Within GW (G0W0 from r2SCAN), Ca2Al2O5 (Ima2) is found to have a calculated band gap of 6.4 eV.
Within r2SCAN, Y2MgCu2 (P4/mbm) is found to have a calculated band gap of 0.0 eV.
Li2MgTiO4 (I-42m) was studied in HSE06, where its volume equals 11 Å³ per atom.
A neutral Ga vacancy defect in ScGa (Cmcm) (Ga-rich) was studied in r2SCAN, where its defect formation energy equals 2.3 eV.
cubic antiperovskite Ca3SbN was studied in HSE06, where its energy of formation equals -1.2 eV per atom.
A neutral Pt vacancy defect in TbPt2Al (Pnma) (Pt-rich) was studied in r2SCAN, where its defect formation energy equals 2.4 eV.
Within TDDFT on the F centre (PBE0, in an embedded cluster), NaBr (P6_3/mmc) is found to have a mean energy of the F centre's absorption band by TDDFT of 2.39 eV, a photon energy of the lowest part of the F centre's band by TDDFT of 2.30 eV and a splitting of the F centre's band by TDDFT of 0.27 eV.
Sr2Sn3O8 (P6_3mc) was studied in r2SCAN, where its electronic permittivity by r2SCAN equals 3.38.